Formula  Case  Functional  Remark  Result
Ge(100)-(2×1), with one H on each dimer atom  reaction Ge-H* + PH2(tBu) → Ge-PH(tBu)* + H2 (PH2(tBu) = (tert-butyl)phosphine), 1.28 nm² cell  rev-vdW-DF2//r²SCAN+rVV10  not checked against measurements  reaction energy (from the separated reactants to the adsorbed products) -0.55 eV; reaction energy (from the separated reactants to the separated products) -0.50 eV; desorption energy of the gaseous product 0.05 eV
Si-H-terminated α-cristobalite SiO<sub>2</sub>(101) (4.9 groups/nm²)  reaction Ru(PhEt)(Et-chd) → RuC16H22(H)* (in which its Ru-C bond parts, with what it took from the surface in brackets; Ru(PhEt)(Et-chd) = (1-ethyl-1,4-cyclohexadiene)(ethylbenzene)ruthenium), 1.63 nm² supercell  HSE06-D3(BJ)//r²SCAN+rVV10  not checked against measurements  reaction energy (from the separated reactants to the adsorbed products) -0.53 eV
amorphous HfO<sub>2</sub> with 6.7×10¹⁴ OH/cm²  reaction HfCl4 → HfCl3* + Cl* at a full inhibitor layer of CF3C2H4SH (bound by CF3C2H4SH + OH* → C3H4SF3* + H2O; 3.3 per nm²), 1.19 nm² supercell  HSE06-D3(BJ)//r²SCAN+rVV10  not checked against measurements; one patch of a glass that a learned potential made  reaction energy (from the separated reactants to the adsorbed products) -0.84 eV
TiN(111) with a full monolayer of O at the next-layer N lattice sites and 1/3 ML H bonded to O  reaction O-H* + Hf(OiPr)4 → O-Hf(OiPr)3* + iPrOH (Hf(OiPr)4 = tetraisopropoxohafnium), 1.62 nm² supercell  optB88-vdW//r²SCAN+rVV10  not checked against measurements  reaction energy (from the separated reactants to the adsorbed products) -2.84 eV; reaction energy (from the separated reactants to the separated products) -1.58 eV; desorption energy of the gaseous product 1.26 eV
NH<sub>2</sub>/NH-terminated amorphous Si<sub>3</sub>N<sub>4</sub> (4.3 NH<sub>2</sub>/nm², 4.3 NH/nm²)  reaction N-H* + Cu(hfac)2 → N-Cu(hfac)* + Hhfac (Cu(hfac)2 = bis(hexafluoroacetylacetonato)copper), 2.33 nm² supercell  rev-vdW-DF2//r²SCAN+rVV10  not checked against measurements; its edge-sharing tetrahedra may be unusually reactive; one patch of a glass that a learned potential made; the slab has a lower form  reaction energy (from the separated reactants to the adsorbed products) -0.49 eV; reaction energy (from the separated reactants to the separated products) 0.19 eV; desorption energy of the gaseous product 0.68 eV
hydroxylated hexagonal La2O3(0001), with 10.0 OH per nm²  reaction Ru(dmbd)(CO)3 → Ru(dmbd)(CO)2* + CO (Ru(dmbd)(CO)3 = tricarbonyl(2,3-dimethylbutadiene)ruthenium), 1.20 nm² cell  optB88-vdW//r²SCAN+rVV10  not checked against measurements; the slab has a lower form; the surface has many forms, and lower ones may exist  reaction energy (from the separated reactants to the adsorbed products) -0.25 eV; reaction energy (from the separated reactants to the separated products) 0.05 eV; desorption energy of the gaseous product 0.30 eV
bare Pt(111)  reaction Hf(NMe2)4 → C8H23HfN4* + H* (by C-H scission; Hf(NMe2)4 = tetrakis(dimethylamido)hafnium) at a full inhibitor layer of pyridine (bound by pyridine → C5H4N* + ½ H2; 4.2 per nm²), 1.67 nm² cell  r²SCAN+rVV10  not checked against measurements; a product has no bond to the surface, and might desorb; the inhibitors move aside, over an unknown barrier  reaction energy (from the separated reactants to the adsorbed products) 0.74 eV
bare ruthenium(0001)  reaction HfCp2Me2 → C12H15Hf* + H* (by C-H scission; HfCp2Me2 = bis(cyclopentadienyl)dimethylhafnium) at a full inhibitor layer of butanal (bound by butanal → C4H7O* + ½ H2; 3.8 per nm²), less one molecule per cell,, 1.57 nm² supercell  optB88-vdW//r²SCAN+rVV10  not checked against measurements  reaction energy (from the separated reactants to the adsorbed products) -1.03 eV
Mo(110) with a (2×1) overlayer of 0.5 ML O in threefold hollow sites  reaction Ru(tmm)(CO)3 → Ru(CO)3* + tmm* (Ru(tmm)(CO)3 = tricarbonyl(trimethylenemethane)ruthenium), 1.12 nm² supercell  rev-vdW-DF2//r²SCAN+rVV10  not checked against measurements  reaction energy (from the separated reactants to the adsorbed products, with the surface annealed) -0.83 eV
bare TiC(100)  reaction Ru(EtCp)2 → C14H17Ru* + H* (by C-H scission; Ru(EtCp)2 = bis(ethylcyclopentadienyl)ruthenium) at a full inhibitor layer of butanethiol (bound by BuSH → C4H9S* + H*; 2.5 per nm²), 1.21 nm² cell  r²SCAN+rVV10  not checked against measurements  reaction energy (from the separated reactants to the adsorbed products) 0.84 eV
Si(100)(2×1) saturated with one NH<sub>2</sub>/H pair per dimer (all NH<sub>2</sub> on one side of the row)  reaction [C4H9S]* + MoCl5 → Cl* + [C4H9S]MoCl4 at a full inhibitor layer of butanethiol (bound by BuSH + NH2* → C4H9S* + NH3; 3.4 per nm²), less one molecule per cell,, 1.18 nm² supercell  optB88-vdW//r²SCAN+rVV10  not checked against measurements  reaction energy (from the separated reactants to the adsorbed products) -1.55 eV; reaction energy (from the separated reactants to the separated products) -0.24 eV
AlN(0001), with NH2 on three in four of the top Al atoms and NH3 on the rest, carrying the product of N-H* + MoCp2H2 → N-MoH2(C5H5)* + CpH  reaction MoH2(C5H5)* + H2 → MoH3* + CpH, 1.00 nm² cell  optB88-vdW//r²SCAN+rVV10  not checked against measurements; the polar slab has an unscreened field; the precursor's own reaction is doubtful  reaction energy (from the separated reactants to the adsorbed products) -0.06 eV; reaction energy (from the separated reactants to the separated products) 2.46 eV; desorption energy of the gaseous product 2.52 eV